Calculations on orthorhombic ordered KCd0.5Zn0.5Sb [Pmma, No. 51] with r2SCAN+rVV10 yield a volume of 32 A^3/atom.
Calculations on 3C-BaOsO3 with r2SCAN, for the best-conducting or the mean polarisation yield a lowest plasmon energy ħω_p (highest-conductivity or averaged polarization) of 1.57 eV.
Calculations on rhombohedral ThOs2Al [R-3m, No. 166] with r2SCAN yield a D_calc of 14.48 g/cm3, a decomposition energy (negative if stable) of 59 meV/atom, an energy of cohesion of 6.81 eV per atom and a Fermi-level density of states of 0.94 per eV per atom.
In the lab, MgBr2 (P-3m1) shows a band gap of 8.2 eV. With HSE06, we obtain for cubic magnesium bromide (MgBr2) [Fd-3m, No. 227] a calculated electronic band gap of 5.6 eV.